Relaxed structures from a DFT study of these cases:
- an O vacancy with added NH near the interface of HfO2 on Si(001)
- an O vacancy near the interface of HfO2 on Si(001)

They can include metastable forms and reference structures, such as a clean host or a free molecule. Learned potentials proposed many of the starting structures, and made any amorphous part.

A periodic cell (H5Hf39NO89Si104, charge +2), relaxed in r2SCAN:
238
Lattice="10.8885 0 0 0 10.8885 0 -0.3885 -0.5417 31.6355" pbc="T T T"
O 1.248 9.311 0.157
O 1.148 4.109 0.253
Si 7.581 8.332 0.392
Si 0.103 10.464 0.433
Si 5.294 10.646 0.438
Si 2.379 3.056 0.536
Si 7.378 3.144 0.729
Si 5.775 4.948 0.711
Si 10.841 5.163 0.652
Si 2.317 8.191 0.7
Si 1.192 1.296 1.682
Si 9.255 9.451 1.697
Si 6.465 1.297 1.828
Si 9.247 4.002 1.904
Si 3.918 4.096 1.933
Si 6.627 6.76 1.903
Si 3.852 9.465 1.895
Si 1.08 6.716 1.99
Si 7.936 -0.053 3.115
Si 10.662 2.58 3.141
Si 2.481 -0.012 3.19
Si 5.211 8.089 3.24
Si 10.551 8.119 3.208
Si 5.146 2.623 3.275
Si 2.522 5.414 3.291
Si 7.983 5.431 3.296
Si 9.278 1.281 4.539
Si 1.114 3.991 4.542
Si 1.075 9.494 4.527
Si 6.587 9.489 4.539
Si 3.802 1.291 4.636
Si 6.55 4.024 4.575
Si 3.835 6.78 4.644
Si 9.302 6.773 4.663
Si 5.209 -0.07 5.933
Si 10.612 -0.065 5.928
Si 7.922 2.656 5.916
Si 10.674 5.371 5.944
Si 2.43 8.142 5.936
Si 2.445 2.665 5.962
Si 5.185 5.375 5.961
Si 7.903 8.137 5.956
Si 1.074 1.305 7.292
Si 6.553 1.304 7.306
Si 3.804 4.028 7.334
Si 9.275 4.025 7.282
Si 1.108 6.752 7.328
Si 6.545 6.758 7.293
Si 3.819 9.477 7.287
Si 9.262 9.48 7.329
Si 2.453 -0.044 8.63
Si 7.922 5.406 8.632
Si 5.152 8.085 8.641
Si 7.893 -0.057 8.696
Si 5.186 2.667 8.678
Si 10.616 2.668 8.654
Si 2.444 5.387 8.713
Si 10.612 8.108 8.688
Si 3.776 1.313 10.018
Si 9.272 1.324 10.032
Si 6.566 4.07 10.001
Si 6.495 9.434 10.014
Si 1.118 9.486 10.008
Si 1.034 4.027 10.066
Si 3.832 6.739 10.055
Si 9.243 6.741 10.058
Si 5.112 -0.094 11.343
Si 10.655 -0.038 11.369
Si 2.417 2.673 11.403
Si 7.944 2.746 11.361
Si 5.204 5.375 11.414
Si 2.453 8.111 11.375
Si 7.82 8.057 11.404
Si 10.569 5.388 11.47
Si 6.51 1.349 12.535
Si 9.251 9.451 12.62
Si 3.809 4.021 12.743
Si 1.067 1.337 12.812
Si 1.13 6.746 12.756
Si 3.774 9.45 12.779
Si 9.185 4.07 12.914
Si 6.495 6.704 12.883
Si 7.915 0.058 13.807
Si 5.127 2.523 13.988
Si 10.535 8.061 14.009
Si 2.4 -0.091 14.143
Si 2.566 5.447 14.15
Si 10.687 2.775 14.228
Si 5.123 8.118 14.192
Si 7.71 5.31 14.406
Si 6.65 9.592 15.165
Si 9.099 1.405 15.305
Si 0.946 9.443 15.398
Si 3.891 1.146 15.468
Si 9.34 6.681 15.542
Si 1.307 4.102 15.597
Si 6.126 3.744 15.689
Si 3.74 6.866 15.719
Si 10.247 -0.168 16.517
Si 8.095 8.397 16.477
Si 3.174 2.98 16.696
Si 1.804 7.739 16.721
Si 5.517 -0.032 16.756
Si 7.525 2.294 16.841
N 4.682 3.978 16.821
Si 0.29 5.866 16.842
O 9.143 9.593 17.222
O 6.921 7.805 17.398
O 6.568 1.058 17.454
Si 4.509 5.519 17.595
O 10.617 0.559 17.971
H 8.226 2.925 17.987
O 4.945 9.959 18.032
H 2.06 8.161 18.122
O 2.706 2.552 18.264
O 0.152 5.447 18.425
H 2.327 5.161 18.508
O 5.702 5.918 18.634
O 3.264 5.178 18.782
Hf 6.045 8.155 19.129
Hf 1.075 1.61 19.306
Hf 9.308 10.313 19.282
O 1.821 -0.3 19.427
O 7.857 8.999 19.445
O 10.522 2.92 19.74
O 3.961 8.066 19.686
Hf 3.721 10.132 19.739
O 8.579 6.189 19.75
O 8.164 0.97 19.89
O 5.986 3.083 20.01
O 4.319 1.187 20.145
Hf 3.979 3.257 20.101
Hf 10.151 4.948 20.154
O 10.304 8.825 20.159
Hf 6.853 5.07 20.413
O 5.626 9.874 20.648
Hf 6.331 1.049 20.741
O 8.501 3.853 20.67
O -0.248 0.499 20.766
O 2.059 2.675 20.753
O 6.592 7.228 20.852
O 4.674 5.088 21.024
Hf 8.605 7.847 21.129
Hf 3.491 6.865 21.281
Hf 9.295 2.1 21.357
O 0.912 5.222 21.394
Hf 0.809 9.634 21.503
O 1.648 7.754 21.579
O 2.798 10.315 21.698
O 7.958 9.823 21.845
O 7.381 2.026 22.147
O 9.448 6.078 22.156
O 3.959 2.954 22.276
O 6.912 5.002 22.443
O 4.49 7.934 22.428
Hf 1.807 3.737 22.547
O -0.148 2.88 22.611
O 10.208 8.478 22.593
O 5.468 0.484 22.687
Hf 6.063 9.141 22.742
Hf 3.497 0.824 22.874
Hf 0.375 6.683 22.936
O 3.128 5.515 22.963
O 7.707 7.871 23.212
Hf 5.093 4.506 23.261
O 9.187 0.911 23.42
O 0.572 10.353 23.5
O 2.016 1.967 23.59
Hf 8.973 9.773 23.677
Hf 7.971 5.962 23.985
Hf 7.011 1.44 24.084
O 0.969 4.986 24.088
Hf 0.163 1.452 24.179
O 6.041 3.162 24.343
O 7.035 10.307 24.252
O 1.7 7.68 24.352
O 3.291 -0.338 24.482
O 5.833 5.975 24.509
O 10.011 6.615 24.74
O 5.219 8.684 24.756
Hf 2.73 5.996 25.023
O 3.709 4.165 25.068
O 8.635 4.375 25.213
Hf 1.61 9.526 25.327
O 5.204 1.238 25.57
O 0.366 2.871 25.556
O 9.03 9.6 25.673
O 8.111 1.478 25.821
Hf -0.289 4.806 25.793
O 7.769 6.997 25.799
O 0.82 0.43 25.86
Hf 4.741 10.226 25.986
Hf 5.817 7.274 26.085
Hf 4.485 2.931 26.419
O 3.793 6.886 26.468
O 1.518 5.693 26.578
Hf 9.487 7.759 26.573
O 0.427 8.657 26.757
O 3.043 9.496 26.83
Hf 7.901 3.264 26.915
O 6.028 4.137 26.883
O 6.298 9.211 27.059
Hf 8.076 -0.164 27.333
Hf 0.569 1.825 27.418
O 2.612 2.671 27.355
O 9.887 3.393 27.379
O 9.979 5.985 27.492
O 9.878 0.493 27.891
O 4.536 0.292 27.986
O 7.147 1.657 28.038
O 6.224 6.727 28.088
Hf 2.507 6.742 28.182
O 8.968 8.883 28.192
O 1.47 0.23 28.615
O 3.8 5.281 28.622
O 7.901 4.3 28.744
O 4.82 2.921 28.766
Hf -0.045 9.723 28.773
Hf 5.944 4.878 28.89
Hf 3.138 9.953 28.908
Hf 10.248 4.657 29.045
O 0.652 3.012 29.109
O 4.3 8.298 29.117
O 1.653 8.491 29.058
O 6.971 -0.492 29.221
Hf 2.631 3.633 29.167
O 1.336 5.414 29.196
Hf 6.316 8.448 29.213
Hf 5.708 1.135 29.328
O 7.437 7.314 30.488
O 10.172 10.26 30.542
O 4.379 -0.143 30.607
O 2.814 2.438 30.756
O 5.357 4.841 30.777
H 7.183 2.264 30.868
O 9.807 5.142 30.895
H 2.593 6.976 31.181
O 6.002 8.945 31.544

A periodic cell (H5Hf39NO89Si104, charge +2), relaxed in r2SCAN:
238
Lattice="10.8885 0 0 0 10.8885 0 -0.3885 -0.5417 31.6355" pbc="T T T"
O 1.25 9.311 0.162
O 1.149 4.108 0.252
Si 7.581 8.334 0.39
Si 0.104 10.463 0.435
Si 5.294 10.647 0.44
Si 2.382 3.056 0.532
Si 7.381 3.142 0.729
Si 5.778 4.947 0.709
Si 10.842 5.161 0.652
Si 2.319 8.19 0.703
Si 1.196 1.296 1.682
Si 9.256 9.449 1.699
Si 6.468 1.297 1.83
Si 9.249 4 1.905
Si 3.921 4.094 1.932
Si 6.63 6.759 1.903
Si 3.855 9.464 1.898
Si 1.082 6.714 1.991
Si 10.665 2.578 3.143
Si 7.938 10.834 3.118
Si 2.483 -0.013 3.192
Si 5.214 8.087 3.242
Si 10.553 8.116 3.211
Si 5.149 2.622 3.277
Si 2.525 5.411 3.293
Si 7.986 5.429 3.297
Si 9.283 1.278 4.542
Si 1.118 3.988 4.545
Si 1.078 9.492 4.53
Si 6.59 9.486 4.542
Si 3.806 1.288 4.638
Si 6.554 4.022 4.578
Si 3.839 6.776 4.647
Si 9.306 6.769 4.666
Si 5.213 -0.073 5.937
Si 10.615 -0.069 5.933
Si 7.926 2.653 5.919
Si 10.679 5.367 5.948
Si 2.434 8.139 5.939
Si 2.449 2.662 5.965
Si 5.189 5.372 5.965
Si 7.907 8.134 5.96
Si 1.079 1.301 7.297
Si 6.557 1.3 7.311
Si 3.808 4.023 7.339
Si 9.28 4.019 7.287
Si 1.113 6.748 7.333
Si 6.55 6.754 7.298
Si 3.824 9.472 7.292
Si 9.266 9.476 7.334
Si 2.459 -0.048 8.635
Si 7.928 5.402 8.637
Si 5.157 8.081 8.648
Si 7.897 -0.063 8.702
Si 5.191 2.661 8.684
Si 10.621 2.662 8.66
Si 2.45 5.383 8.719
Si 10.616 8.104 8.694
Si 3.782 1.304 10.027
Si 9.278 1.317 10.038
Si 6.571 4.065 10.005
Si 6.5 9.428 10.023
Si 1.125 9.48 10.013
Si 1.039 4.024 10.071
Si 3.84 6.733 10.063
Si 9.25 6.736 10.066
Si 5.117 -0.104 11.355
Si 10.66 -0.047 11.378
Si 2.423 2.67 11.408
Si 7.949 2.741 11.363
Si 5.215 5.37 11.422
Si 7.825 8.049 11.414
Si 2.459 8.105 11.381
Si 10.576 5.384 11.48
Si 6.518 1.343 12.538
Si 9.258 9.438 12.632
Si 3.818 4.015 12.749
Si 1.074 1.332 12.813
Si 1.143 6.738 12.768
Si 3.781 9.432 12.794
Si 9.187 4.065 12.919
Si 6.503 6.697 12.9
Si 7.921 0.052 13.809
Si 5.137 2.518 13.991
Si 10.549 8.05 14.027
Si 2.408 -0.095 14.142
Si 10.686 2.769 14.228
Si 2.59 5.449 14.161
Si 5.121 8.091 14.218
Si 7.711 5.291 14.425
Si 6.648 9.588 15.159
Si 9.1 1.401 15.311
Si 0.951 9.453 15.404
Si 3.891 1.148 15.462
Si 1.321 4.087 15.584
Si 9.333 6.675 15.57
Si 6.111 3.734 15.711
Si 3.774 6.818 15.778
Si 10.246 -0.168 16.529
Si 8.093 8.407 16.479
Si 3.164 2.969 16.708
Si 1.849 7.763 16.71
Si 5.513 -0.036 16.752
Si 7.521 2.286 16.845
N 4.68 3.948 16.837
Si 0.357 5.899 16.767
O 9.138 9.596 17.227
O 6.908 7.805 17.378
O 6.57 1.044 17.458
Si 4.447 5.441 17.723
O 10.604 0.553 17.988
H 8.228 2.912 17.992
O 4.933 9.951 18.022
H 2.039 8.145 18.133
O 2.648 2.458 18.229
O 0.37 5.475 18.477
O 5.731 5.917 18.649
H 1.323 5.3 18.678
O 3.284 5.015 18.829
Hf 6.037 8.136 19.109
Hf 1.054 1.604 19.322
Hf 9.279 10.32 19.293
O 7.852 8.98 19.428
O 1.79 -0.327 19.486
O 10.504 2.938 19.744
O 8.638 6.167 19.697
O 3.964 8.068 19.678
Hf 3.722 10.147 19.739
O 8.131 0.981 19.894
O 5.952 3.115 20.001
Hf 3.924 3.319 20.048
O 4.295 1.204 20.1
O 10.307 8.83 20.14
Hf 10.092 4.928 20.283
Hf 6.823 5.071 20.413
O 5.627 9.89 20.643
Hf 6.288 1.094 20.725
O 2.046 2.686 20.75
O 8.47 3.844 20.723
O 10.606 0.499 20.777
O 6.626 7.214 20.83
O 4.704 5.107 21.069
Hf 8.622 7.848 21.109
Hf 3.497 6.858 21.261
Hf 9.271 2.072 21.381
O 0.933 5.234 21.396
Hf 0.821 9.642 21.479
O 1.659 7.765 21.574
O 2.812 10.319 21.714
O 7.995 9.805 21.816
O 9.471 6.057 22.122
O 7.35 2.032 22.151
O 3.931 2.976 22.285
O 4.517 7.922 22.403
O 6.914 5.009 22.458
O -0.164 2.9 22.598
Hf 1.817 3.742 22.554
O 10.216 8.464 22.575
O 5.453 0.492 22.679
Hf 6.072 9.149 22.717
Hf 3.49 0.84 22.881
Hf 0.399 6.697 22.936
O 3.12 5.533 22.967
O 7.716 7.866 23.196
Hf 5.083 4.517 23.256
O 9.177 0.925 23.398
O 0.543 10.358 23.492
O 1.993 1.969 23.59
Hf 8.992 9.774 23.657
Hf 7.952 5.969 23.995
Hf 6.997 1.44 24.085
O 0.968 4.994 24.09
Hf 0.145 1.466 24.177
O 7.052 10.308 24.211
O 6.015 3.161 24.353
O 1.697 7.691 24.352
O 3.271 -0.32 24.494
O 5.824 5.984 24.517
O 10.002 6.622 24.728
O 5.216 8.703 24.747
Hf 2.729 6.003 25.028
O 3.697 4.173 25.069
O 8.629 4.381 25.216
Hf 1.595 9.539 25.326
O 5.21 1.229 25.572
O 0.358 2.883 25.554
O 9.028 9.606 25.657
O 8.113 1.482 25.813
Hf -0.294 4.818 25.789
O 7.761 7.008 25.801
O 0.8 0.44 25.854
Hf 4.72 10.227 25.99
Hf 5.809 7.291 26.084
Hf 4.493 2.936 26.405
O 3.79 6.9 26.47
O 1.513 5.705 26.579
Hf 9.481 7.768 26.566
O 0.419 8.666 26.758
O 3.024 9.502 26.835
Hf 7.9 3.269 26.915
O 6.028 4.144 26.881
O 6.29 9.222 27.055
Hf 8.07 -0.157 27.325
O 2.613 2.676 27.346
Hf 0.565 1.835 27.416
O 9.885 3.401 27.381
O 9.974 5.995 27.488
O 9.87 0.502 27.89
O 4.525 0.296 27.989
O 7.137 1.661 28.028
O 6.219 6.737 28.085
Hf 2.505 6.753 28.185
O 8.959 8.893 28.183
O 1.462 0.238 28.612
O 3.798 5.29 28.622
O 7.897 4.305 28.742
O 4.818 2.928 28.76
Hf -0.053 9.731 28.769
Hf 5.941 4.886 28.887
Hf 3.128 9.961 28.914
Hf 10.25 4.667 29.043
O 0.653 3.021 29.105
O 4.293 8.305 29.115
O 1.644 8.499 29.062
O 6.965 -0.485 29.218
Hf 2.634 3.637 29.159
O 1.335 5.422 29.195
Hf 6.311 8.455 29.213
Hf 5.702 1.141 29.326
O 7.436 7.319 30.484
O 10.171 10.256 30.544
O 4.377 -0.139 30.611
O 2.815 2.442 30.75
O 5.359 4.841 30.776
H 7.184 2.26 30.868
O 9.808 5.142 30.895
H 2.592 6.976 31.181
O 6.001 8.947 31.543

A periodic cell (H5Hf39NO89Si104, charge -2), relaxed in r2SCAN:
238
Lattice="10.8885 0 0 0 10.8885 0 -0.3885 -0.5417 31.6355" pbc="T T T"
O 6.596 9.661 0.094
O 1.418 9.397 0.15
O 1.233 4.18 0.308
Si 7.691 8.428 0.41
Si 0.206 10.483 0.386
Si 2.428 3.08 0.566
Si 5.514 10.828 0.557
Si 5.889 4.981 0.719
Si 0.011 5.219 0.654
Si 2.481 8.273 0.69
Si 7.527 3.205 0.78
Si 1.257 1.329 1.691
Si 9.4 9.489 1.722
Si 4.032 4.113 1.927
Si 6.738 6.818 1.897
Si 4.003 9.566 1.893
Si 6.658 1.405 1.98
Si 9.359 4.069 1.97
Si 1.204 6.789 1.95
Si 2.594 0.046 3.19
Si 8.115 0.001 3.173
Si 10.774 2.631 3.173
Si 5.332 8.158 3.237
Si 10.7 8.174 3.221
Si 5.272 2.71 3.339
Si 2.641 5.47 3.261
Si 8.09 5.512 3.32
Si 1.247 4.05 4.539
Si 6.722 9.54 4.548
Si 1.212 9.554 4.545
Si 3.914 1.35 4.649
Si 9.427 1.334 4.594
Si 6.676 4.114 4.618
Si 3.96 6.836 4.628
Si 9.432 6.839 4.672
Si 5.336 -0.015 5.932
Si 8.05 2.719 5.934
Si 10.804 5.426 5.941
Si 2.568 8.194 5.937
Si 10.763 -0.009 5.965
Si 2.57 2.731 5.975
Si 5.311 5.462 5.983
Si 8.037 8.199 5.97
Si 1.213 1.369 7.321
Si 6.678 1.36 7.308
Si 3.943 4.091 7.335
Si 9.414 4.084 7.288
Si 1.244 6.803 7.322
Si 6.677 6.836 7.318
Si 3.955 9.531 7.292
Si 9.395 9.537 7.341
Si 2.599 0.011 8.641
Si 8.054 5.459 8.633
Si 8.025 0.005 8.697
Si 5.313 2.717 8.678
Si 10.747 2.733 8.674
Si 2.593 5.451 8.706
Si 5.293 8.171 8.67
Si 10.75 8.157 8.681
Si 3.924 1.356 10.035
Si 9.388 1.386 10.038
Si 6.693 4.116 9.991
Si 9.39 6.786 10.044
Si 1.249 9.537 9.999
Si 6.632 9.529 10.046
Si 1.217 4.076 10.056
Si 3.967 6.81 10.06
Si -0.097 0.026 11.35
Si 5.257 0 11.411
Si 2.576 2.71 11.421
Si 8.034 2.781 11.37
Si -0.133 5.438 11.423
Si 5.333 5.422 11.396
Si 7.971 8.116 11.376
Si 2.591 8.19 11.381
Si 9.379 9.531 12.589
Si 6.584 1.479 12.666
Si 1.272 6.806 12.737
Si 1.224 1.351 12.814
Si 3.968 4.063 12.758
Si 9.393 4.086 12.805
Si 6.646 6.757 12.822
Si 3.904 9.52 12.813
Si 8.01 0.086 13.805
Si 10.704 8.177 13.958
Si 2.683 5.464 14.114
Si 2.57 0.005 14.225
Si 5.253 2.712 14.205
Si -0.096 2.759 14.182
Si 8.01 5.382 14.209
Si 5.231 8.106 14.159
Si 6.69 9.64 15.133
Si 9.263 1.347 15.307
Si 9.469 6.796 15.4
Si 1.137 9.438 15.426
Si 1.351 4.13 15.509
Si 6.605 4.069 15.633
Si 3.909 1.341 15.671
Si 3.97 6.738 15.69
Si 8.102 8.373 16.412
Si 10.331 10.599 16.545
Si 5.551 0.01 16.749
Si 0.346 5.892 16.686
Si 1.999 7.639 16.652
Si 7.693 2.319 16.785
Si 2.917 3.081 16.998
Si 5.176 5.195 17.206
O 9.183 9.487 17.176
O 6.643 1.136 17.309
O 6.949 7.723 17.297
N 4.106 4.014 17.777
O 10.584 0.404 18.008
H 8.406 2.843 17.974
O 5.073 9.884 17.952
H 2.133 8.088 18.055
H 2.74 0.268 18.151
O -0.032 5.415 18.18
O 2.169 2.59 18.365
O 5.874 5.835 18.556
Hf 5.963 8.06 19.039
Hf 9.241 10.194 19.316
Hf 1.074 1.248 19.39
O 7.744 8.943 19.404
O 3.872 7.9 19.537
Hf 3.557 10.048 19.579
O 1.491 10.074 19.667
O 8.053 0.849 19.83
O 10.59 2.74 19.757
Hf 3.889 3.251 19.94
Hf 10.126 4.769 19.904
O 8.601 6.123 19.867
O 4.251 1.121 19.98
O 5.955 3.027 20.009
O 10.1 8.675 20.302
Hf 6.821 4.973 20.395
O 8.485 3.735 20.549
O 2.428 4.575 20.478
O 5.45 9.77 20.541
Hf 6.197 0.967 20.699
O 10.442 0.32 20.797
O 6.504 7.177 20.778
O 4.783 5.085 20.962
O 2.011 1.917 21.056
Hf 3.305 6.603 21.072
Hf 8.403 7.801 21.175
Hf 9.225 1.982 21.294
O 0.28 5.19 21.53
Hf 0.815 9.488 21.505
O 1.475 7.562 21.595
O 2.909 10.101 21.613
O 7.617 9.823 21.875
O 7.328 1.94 22.11
O 3.965 2.921 22.175
Hf 1.664 3.738 22.234
O 4.368 7.662 22.282
O 6.851 4.941 22.443
O 9.085 6.263 22.444
O 5.276 0.504 22.597
Hf 3.245 0.918 22.618
O -0.255 2.761 22.554
Hf 5.683 9.075 22.626
O 10.077 8.619 22.827
O 3.014 5.411 22.91
Hf 0.11 6.67 22.983
Hf 4.977 4.475 23.137
O 0.92 -0.399 23.349
O 7.365 7.92 23.283
O 9.135 0.74 23.445
O 2.007 2.166 23.652
Hf 8.577 9.7 23.7
Hf 6.819 1.473 24.007
O 0.834 4.973 24.046
Hf 7.76 5.966 23.999
Hf 0.172 1.417 24.064
O 6.026 3.227 24.295
O 1.593 7.659 24.343
O 3.274 -0.272 24.413
O 6.615 10.344 24.411
O 5.645 5.946 24.495
O 4.94 8.547 24.693
O 9.896 6.599 24.845
Hf 2.594 5.919 24.902
O 3.622 4.15 25.07
O 8.501 4.373 25.193
Hf 1.623 9.552 25.166
O 5.108 1.349 25.548
O 0.19 2.8 25.523
Hf 10.465 4.746 25.74
O 8.798 9.562 25.701
O 0.732 0.371 25.815
O 7.95 1.478 25.773
Hf 4.795 10.264 25.758
O 7.588 6.962 25.873
Hf 5.606 7.23 26.052
Hf 4.303 2.93 26.417
O 1.369 5.551 26.511
O 3.607 6.759 26.481
Hf 9.36 7.722 26.543
O 0.297 8.677 26.704
O 3.069 9.405 26.68
Hf 7.732 3.262 26.813
O 5.865 4.143 26.873
O 6.183 9.187 27.014
Hf 7.959 -0.139 27.27
Hf 0.424 1.782 27.339
O 9.715 3.334 27.347
O 2.433 2.651 27.354
O 9.873 5.949 27.507
O 4.43 0.337 27.901
O 9.784 0.434 27.855
O 7.085 1.71 28.029
Hf 2.218 6.565 28.057
O 5.995 6.734 28.122
O 8.85 8.834 28.214
O 1.398 0.158 28.537
Hf 3.063 9.855 28.605
O 7.769 4.34 28.716
O 3.593 5.261 28.711
Hf -0.121 9.66 28.651
O 4.667 2.94 28.767
Hf 5.782 4.869 28.848
O 1.626 8.372 28.928
Hf 10.007 4.573 29.007
O 6.929 -0.445 29.139
O 0.456 2.915 29.105
Hf 6.388 8.487 29.134
Hf 5.586 1.145 29.247
Hf 2.43 3.572 29.166
O 1.122 5.3 29.183
O 4.452 8.667 29.402
O 7.486 7.41 30.514
O 10.211 10.184 30.511
O 2.744 2.401 30.751
O 5.396 4.846 30.796
O 4.688 0.236 30.864
O 9.758 5.085 30.925
H 7.378 2.28 30.963
H 2.743 7.039 31.179

A periodic cell (H5Hf39NO89Si104, charge -2), relaxed in r2SCAN:
238
Lattice="10.8885 0 0 0 10.8885 0 -0.3885 -0.5417 31.6355" pbc="T T T"
O 1.324 9.339 0.153
O 1.195 4.146 0.262
Si 7.63 8.371 0.388
Si 0.159 10.474 0.408
Si 5.347 10.698 0.431
Si 2.405 3.068 0.553
Si 7.435 3.17 0.745
Si 5.825 4.968 0.73
Si 10.871 5.183 0.659
Si 2.384 8.213 0.704
Si 1.233 1.308 1.687
Si 9.319 9.471 1.696
Si 6.525 1.325 1.846
Si 9.302 4.02 1.929
Si 3.971 4.101 1.937
Si 6.69 6.788 1.904
Si 3.92 9.496 1.892
Si 1.134 6.74 1.985
Si 8.009 -0.027 3.115
Si 2.546 0.013 3.189
Si 10.721 2.595 3.152
Si 5.277 8.117 3.238
Si 10.618 8.146 3.211
Si 5.211 2.648 3.291
Si 2.584 5.437 3.284
Si 8.049 5.465 3.302
Si 1.186 4.008 4.542
Si 1.149 9.517 4.534
Si 6.662 9.51 4.538
Si 3.868 1.311 4.646
Si 9.351 1.295 4.553
Si 6.625 4.055 4.584
Si 3.909 6.798 4.641
Si 9.377 6.799 4.672
Si 5.286 -0.047 5.925
Si 10.691 -0.041 5.935
Si 8.005 2.679 5.913
Si 10.755 5.394 5.934
Si 2.517 8.161 5.928
Si 2.52 2.688 5.964
Si 5.266 5.412 5.961
Si 7.983 8.163 5.953
Si 1.157 1.324 7.303
Si 6.638 1.322 7.297
Si 9.368 4.043 7.277
Si 3.896 4.051 7.324
Si 1.202 6.766 7.317
Si 6.632 6.791 7.303
Si 3.909 9.493 7.284
Si 9.346 9.498 7.328
Si 2.549 -0.03 8.619
Si 8.018 5.426 8.612
Si 5.251 8.128 8.647
Si 7.985 -0.029 8.678
Si 5.27 2.68 8.652
Si 10.706 2.695 8.652
Si 2.554 5.417 8.692
Si 10.708 8.12 8.66
Si 3.882 1.318 10.007
Si 9.357 1.346 10.02
Si 1.171 4.043 10.043
Si 6.651 4.083 9.966
Si 3.93 6.775 10.047
Si 9.357 6.751 10.031
Si 1.208 9.493 9.989
Si 6.596 9.487 10.028
Si -0.137 -0.017 11.324
Si 8.007 2.752 11.324
Si 5.219 -0.033 11.368
Si 2.539 2.669 11.382
Si 5.305 5.393 11.366
Si 10.722 5.412 11.409
Si 2.556 8.144 11.361
Si 7.947 8.084 11.35
Si 6.579 1.43 12.609
Si 9.355 9.486 12.584
Si 3.942 4.02 12.711
Si 1.258 6.755 12.739
Si 1.187 1.315 12.78
Si 9.344 4.059 12.782
Si 6.625 6.724 12.798
Si 3.875 9.49 12.779
Si 7.988 0.049 13.767
Si 10.69 8.137 13.926
Si -0.146 2.72 14.126
Si 5.272 2.685 14.098
Si 2.667 5.397 14.076
Si 5.219 8.088 14.108
Si 2.535 -0.028 14.177
Si 7.981 5.366 14.201
Si 6.677 9.607 15.115
Si 9.229 1.316 15.275
Si 9.474 6.765 15.387
Si 1.106 9.416 15.406
Si 3.984 1.303 15.539
Si 1.295 4.075 15.465
Si 6.565 4 15.602
Si 3.954 6.718 15.614
Si 8.12 8.355 16.373
Si 10.319 10.6 16.519
Si 1.994 7.606 16.602
Si 5.562 -0.02 16.722
Si 0.348 5.86 16.666
Si 7.676 2.28 16.753
Si 2.864 2.924 16.826
Si 5.157 5.216 17.103
O 9.17 9.489 17.183
O 6.64 1.095 17.334
O 7.003 7.673 17.308
N 3.867 4.123 17.725
H 8.381 2.835 17.939
O 10.581 0.407 18.007
H 2.187 8.046 18.007
O 5.016 9.882 17.956
H 3.149 4.768 18.083
O 2.241 2.198 18.163
O 0.003 5.407 18.197
O 5.798 5.788 18.527
Hf 5.989 7.998 18.988
Hf 9.227 10.222 19.274
Hf 0.977 1.37 19.429
O 7.712 8.985 19.41
O 1.672 10.273 19.548
O 3.916 7.89 19.575
Hf 3.685 10.001 19.674
O 10.58 2.838 19.784
O 8.598 6.166 19.85
O 8.088 0.894 19.87
O 4.33 1.076 19.9
Hf 10.131 4.862 19.929
O 5.985 3.017 20.037
Hf 3.955 3.176 20.142
O 10.114 8.745 20.296
O 2.483 4.566 20.446
Hf 6.835 4.979 20.414
O 8.507 3.787 20.621
O 5.48 9.75 20.626
O 6.521 7.142 20.735
O 10.476 0.37 20.78
Hf 6.251 0.913 20.75
O 2.096 1.981 21.034
O 4.817 5.074 21.027
Hf 3.351 6.634 21.13
Hf 8.383 7.853 21.16
Hf 9.217 2.022 21.349
O 0.349 5.28 21.525
Hf 0.862 9.586 21.463
O 1.526 7.651 21.576
O 2.959 10.087 21.624
O 7.62 9.908 21.892
O 7.325 1.951 22.165
O 4.043 2.902 22.222
Hf 1.674 3.807 22.245
O 4.426 7.679 22.332
O 9.144 6.359 22.423
O -0.22 2.827 22.546
O 6.903 4.965 22.475
O 5.256 0.501 22.635
Hf 3.212 0.891 22.715
Hf 5.704 9.134 22.739
O 3.039 5.435 22.92
O 10.187 8.742 22.851
Hf 0.167 6.767 22.989
Hf 5.025 4.529 23.197
O 7.415 7.971 23.245
O 1.072 -0.243 23.259
O 9.216 0.781 23.413
O 2.042 2.268 23.661
Hf 8.626 9.76 23.71
Hf 7.836 6.017 24.01
Hf 0.215 1.489 24.076
Hf 6.806 1.499 24.075
O 0.869 5.049 24.054
O 1.653 7.735 24.34
O 6.013 3.257 24.368
O 6.669 10.368 24.427
O 3.317 -0.233 24.476
O 5.728 5.997 24.511
O 9.947 6.665 24.84
O 4.972 8.6 24.753
Hf 2.627 5.991 24.94
O 3.676 4.239 25.091
O 8.553 4.428 25.215
Hf 1.672 9.591 25.25
O 0.259 2.869 25.534
O 5.14 1.359 25.595
O 8.856 9.622 25.704
O 0.742 0.415 25.789
O 7.996 1.518 25.772
Hf 10.526 4.815 25.765
O 7.66 7.051 25.84
Hf 4.796 10.291 25.884
Hf 5.683 7.266 26.092
Hf 4.382 2.999 26.422
O 1.424 5.667 26.545
O 3.67 6.836 26.484
Hf 9.423 7.782 26.566
O 0.355 8.726 26.712
Hf 7.808 3.289 26.849
O 3.064 9.508 26.775
O 5.949 4.182 26.897
O 6.234 9.207 27.051
Hf 8.015 -0.135 27.316
Hf 0.486 1.833 27.356
O 2.514 2.698 27.353
O 9.786 3.39 27.355
O 9.904 6.003 27.511
O 4.51 0.331 27.943
O 9.829 0.503 27.861
O 7.112 1.701 28.033
Hf 2.359 6.676 28.121
O 6.126 6.733 28.111
O 8.914 8.905 28.215
O 1.444 0.229 28.547
O 7.839 4.329 28.741
O 3.69 5.284 28.675
Hf -0.061 9.729 28.696
O 4.745 2.95 28.774
Hf 3.134 9.941 28.806
Hf 5.869 4.89 28.89
Hf 10.102 4.634 29.025
O 1.644 8.47 28.986
O 0.536 2.981 29.092
O 6.941 -0.45 29.195
Hf 2.51 3.623 29.172
O 1.216 5.375 29.179
O 4.361 8.418 29.214
Hf 6.351 8.476 29.192
Hf 5.65 1.167 29.295
O 7.48 7.351 30.488
O 10.222 10.244 30.517
O 4.421 -0.056 30.631
O 2.78 2.426 30.746
O 5.373 4.862 30.801
H 7.236 2.292 30.889
O 9.786 5.119 30.914
H 2.647 6.995 31.18
O 6.069 9.002 31.559
